formula	space group	case	functional	E_f [eV/atom]	experiment
LaV3SiBi	Pmmn	-	r²SCAN	-0.7	-
Tc4TaZr3C4	Pma2	-	GGA-PBEsol	-0.5	-
ordered Zr0.5Ti0.5O2	P2/c	-	r²SCAN+U	-3.6	ZrTiO4 (Pbcn): formation enthalpy -2024.1 kJ/mol (298 K)
SeF4	P212121	no spin	r²SCAN+U+rVV10	-1.8	-